First-principles data

Compound	Space group	Case	Theory	Density of states within about 0.4 eV of the Fermi energy [states/eV per atom]
InCuPd2	P3m1	Li-on-Pd substitution (next to 3 In and 9 Pd), with 12.5% lithium	DFT-PBEsol	0.504
CuPdLaCa	F-43m	Ba-on-La substitution, on 1 of 8 sublattice sites	DFT-PBEsol	0.624
Sn2Ge3	C2/m	P-on-Ge substitution (site 2 of 3), on 1 of 18 sublattice sites	DFT (LDA)	0.178
Mo14WNb	P4/mmm	neutral Mo-site vacancy (site 4 of 5), 32-atom supercell	HISS	0.440